r2SCAN+rVV10 predicts that the reaction Si-O + H2O → Si-OH + H-O of one molecule with one Si-O bond in amorphous SiOCN (hydrogen content 11 at.%, cell composition Si40O40N18C10H14) (at one 1.62 Å bond picked as typical, with the attacked Si bonded to 3 O and 1 N, and the leaving O to 2 Si at an angle of 120° to the bond, before the molecule comes) (remark: the glass is a bond-switching model) has a Bader charge of the attacked Si of 3.21 e and a Bader charge of the leaving O of -1.64 e.
r2SCAN with semicore states predicts that a Zn atom (bonded to 4 O at 1.94 to 2.00 Å) in a-GaZnO (Ga:Zn = 1:2) (defect-free quenched configuration #1) (remark: such values missed their lab check; a learned potential made the glass) has a quadrupole coupling C_Q of ⁶⁷Zn of 16.1 MHz.
harmonic transition-state theory on r2SCAN+rVV10//rev-vdW-DF2 gives *AlCl3 → *AlCl2 + *Cl on Al3Ti(110) (Al-terminated) (remark: the same calculation in rev-vdW-DF2 missed its lab check on barriers) a log10 of the forward rate constant in s⁻¹ (200 °C) of 9.7, a log10 of the forward rate constant in s⁻¹ (300 °C) of 10.3, a log10 of the forward rate constant in s⁻¹ (400 °C) of 10.7, a log10 of the backward rate constant in s⁻¹ (300 °C, per site at unit coverages) of 11.7 and a log10 of the reaction probability per collision from the gas (300 °C) of 0.0.
ωB97M-V/C-PCM//B3LYP-D4 gives the aqueous cleavage of the Si-H bond of Si-H on the dimer of a nine-atom cage cut from Si(100) and capped with H (a cluster model of silicon) by F⁻ (3 added explicit waters, c(etchant) = 1 mol/L, along the associative path) (remark: this method missed its lab check) a Gibbs energy of the product complex relative to the separated reactants (25 °C) of -16.4 kJ/mol.
harmonic transition-state theory on RPBE//rev-vdW-DF2 gives BHOH(a) → BOH(a) + H(a) on the Mo(321) facet a log10 of the forward rate constant in s⁻¹ (200 °C) of 12.0, a log10 of the forward rate constant in s⁻¹ (300 °C) of 12.3, a log10 of the forward rate constant in s⁻¹ (400 °C) of 12.4 and a log10 of the backward rate constant in s⁻¹ (300 °C, per site at unit coverages) of 8.6.
PBEsol ΔSCF on r2SCAN+rVV10 geometries gives an I atom (bonded to 5 F) of gaseous iodine pentafluoride (IF5) (in the isolated-molecule limit) a core-level I 3d5/2 binding energy (from the vacuum level, calibrated to one measured line) of 632.91 eV and a core-level I 3d5/2 binding-energy shift (relative to I bonded to H in gaseous HI) of 5.35 eV.
r2SCAN ΔSCF on r2SCAN+rVV10 geometries gives a Ti atom (in Cl2Ti; bonded to 2 Cl, and to 2 O of the surface) of the adsorbed product of the step O-H* + O-TiCl3* → (O)2TiCl2* + HCl (earlier: TiCl4 binds at O-H and loses Cl as HCl) on hydroxylated anatase TiO2(001), with 4.7 terminal OH per nm² (coverage 0.78 per nm²) (remark: its lab check passed, but had no case like this; the real surface's full reconstruction is left out; its calibration, in a metal, may not carry over; the product may have lower forms; less sure for a transition metal in a compound) a core-level Ti 2p3/2 binding energy (from the vacuum level of the adsorbate-free surface, calibrated to one measured line) of 463.13 eV.
rev-vdW-DF2 gives the reaction Rh(EtCp)(cod)(g) + 0.9911 chd(g) → Rh(s) + 2.743 cyclo[C(CHCH3)CHCHCHCH](g) + 1.746 CH4(g) (chd: 1,3-cyclohexadiene, cod: 1,5-cyclooctadiene) (remark: this method missed its lab check, putting depositions too far uphill) an electronic reaction energy of 1.21 eV, a reaction free energy with each gas at 1 bar (200 °C) of -1.36 eV, a reaction free energy with each gas at 1 bar (300 °C) of -1.84 eV and a reaction free energy with each gas at 1 bar (400 °C) of -2.32 eV.